Simulation summary

Within PET-MAD (a learned potential), a Σ = 3 (111) boundary in molybdenum with the atom at its crowded site removed is found to have a segregation energy normalised per defect of -2.67 eV and a volume expansion per unit boundary area of 0.201 Å.
a (20-21) ruthenium grain boundary with the atoms at its large-volume site and its small-volume site removed was studied in PET-MAD (a learned potential), where its segregation energy normalised per defect equals -1.08 eV, its grain boundary energy equals 2.40 J/m² and its volume expansion per unit boundary area equals 0.478 Å.
the Cu Σ17(410) GB with interstitial S at site 1 and substitutional O at the small-volume site was studied in PET-MAD (a learned potential), where its segregation energy normalised per defect equals -1.02 eV, its grain boundary energy equals -0.281 J/m² and its volume expansion per unit boundary area equals 1.41 Å.
the Cu Σ27(115) GB with a compressed-site vacancy (3× supercell) was studied in PET-MAD (a learned potential), where its segregation energy normalised per defect equals -0.43 eV, its grain boundary energy equals 1.02 J/m² and its volume expansion per unit boundary area equals 0.264 Å.
a Σ3(111) grain boundary in W with its roomy atom taken out and its tight atom taken out was studied in r2SCAN (relaxing), where its segregation energy normalised per defect equals -3.50 eV, its grain boundary energy equals 2.73 J/m², its volume expansion per unit boundary area equals 0.316 Å and its area-specific resistance equals 1.337 fΩ m².
Within r²SCAN, a (10-12) grain boundary in Ru with S in hole 2, in a 2-fold cell is found to have a segregation energy normalised per defect of -1.34 eV, a grain boundary energy of 0.375 J/m², a volume expansion per unit boundary area of 0.469 Å and an area-specific resistance of 0.5637 fΩ m².
Within r²SCAN, the Σ5(310) Mo GB co-doped with O (interstitial position 3 and compact substitutional position) and C (open substitutional position) is found to have a segregation energy normalised per defect of -2.11 eV, a grain boundary energy of -4.60 J/m², a volume expansion per unit boundary area of 1.68 Å and an area-specific resistance of 2.278 fΩ m².
Within r2SCAN (on a learned potential's structure, coarse mesh), the C-doped Ru (21-30) GB (substitutional, loose site) is found to have a segregation energy normalised per defect of 1.11 eV and a grain boundary energy of 2.48 J/m².
a Σ13(510) grain boundary in Cu (second structure) with S at interstitial site 3 was studied in PET-MAD (a learned potential), where its segregation energy normalised per defect equals -0.616 eV, its grain boundary energy equals 0.735 J/m² and its volume expansion per unit boundary area equals 0.796 Å.
a Σ11(113) grain boundary in Ir with Cl for its tight atom was studied in PET-MAD (a learned potential), where its segregation energy normalised per defect equals -1.37 eV, its grain boundary energy equals -1.33 J/m² and its volume expansion per unit boundary area equals 1.49 Å.
a Σ11(113) grain boundary in Cu with C in hole 1 and C for its tight atom was studied in PET-MAD (a learned potential), where its segregation energy normalised per defect equals 0.216 eV, its grain boundary energy equals 0.999 J/m² and its volume expansion per unit boundary area equals 1.54 Å.
a Σ13(510) grain boundary in molybdenum modeled in a 2-fold cell containing sulfur at interstitial position 1 and oxygen at interstitial position 2 was studied in PET-MAD (a learned potential), where its segregation energy normalised per defect equals -2.50 eV and its volume expansion per unit boundary area equals 0.490 Å.
a (10-15) grain boundary in Ru with S in hole 1 and C for its roomy atom and S for its tight atom was studied in PET-MAD (a learned potential), where its segregation energy normalised per defect equals -1.02 eV, its grain boundary energy equals 0.198 J/m² and its volume expansion per unit boundary area equals 1.02 Å.
the O-doped Ru (20-21) GB (substitutional, loose site) was studied in PET-MAD (a learned potential), where its segregation energy normalised per defect equals -0.314 eV, its grain boundary energy equals 0.614 J/m² and its volume expansion per unit boundary area equals 0.695 Å.
a Σ3 twist (110) grain boundary in Mo with S for its tight atom was studied in PET-MAD (a learned potential, grain ang: 18, relaxed ang: 13), where its segregation energy normalised per defect equals -0.823 eV and its volume expansion per unit boundary area equals 0.669 Å.
Within PET-MAD (a learned potential), a Σ13(134) grain boundary in rhodium with fluorine segregated to interstitial site 2 is found to have a segregation energy normalised per defect of -2.01 eV, a grain boundary energy of 0.547 J/m² and a volume expansion per unit boundary area of 0.530 Å.
the S-decorated Ir Σ5(210) grain boundary (one S atom in each of interstitial voids 1 and 2) was studied in PET-MAD (a learned potential), where its segregation energy normalised per defect equals -1.66 eV and its volume expansion per unit boundary area equals 2.27 Å.
a Ru (10-11) grain boundary with C at interstitial site 1 and substitutional O at the tight site was studied in PET-MAD (a learned potential), where its segregation energy normalised per defect equals -0.627 eV, its grain boundary energy equals -1.12 J/m² and its volume expansion per unit boundary area equals 1.11 Å.
a Σ9(114) grain boundary in Ir with O in hole 1 was studied in PET-MAD (a learned potential), where its segregation energy normalised per defect equals -1.87 eV, its grain boundary energy equals 0.536 J/m² and its volume expansion per unit boundary area equals 0.471 Å.
Within PET-MAD (a learned potential), a Σ13(510) Mo grain boundary with C at interstitial site 3 and C substituted at the tight site is found to have a segregation energy normalised per defect of -1.85 eV, a grain boundary energy of -0.654 J/m² and a volume expansion per unit boundary area of 0.494 Å.
Within PET-MAD (a learned potential), a Σ = 3 (112) boundary in tungsten with S_W at the site of small free volume is found to have a segregation energy normalised per defect of -1.75 eV and a volume expansion per unit boundary area of 1.10 Å.
Within PET-MAD (a learned potential, grain ang: 16, relaxed ang: 12), the Mo Σ7(123) GB with interstitials S (site 1) and C (site 3) plus S substituting for Mo at the compressed site is found to have a segregation energy normalised per defect of -1.75 eV and a volume expansion per unit boundary area of 1.59 Å.
Within PET-MAD (a learned potential), a Σ5(310) grain boundary in Rh with S in hole 1 and H in hole 2 is found to have a segregation energy normalised per defect of -1.11 eV and a volume expansion per unit boundary area of 0.779 Å.
a Σ7(123) grain boundary in Co with S at interstitial site 1 was studied in PET-OMATPES (a learned potential), where its segregation energy normalised per defect equals -1.58 eV, its grain boundary energy equals 0.316 J/m² and its volume expansion per unit boundary area equals 0.620 Å.